Calculated properties

Calculations on a neutral interstitial N atom in TaMo (#99) (Ta-rich limit, 24-atom supercell) with r²SCAN yield a formation energy of -2.03 eV.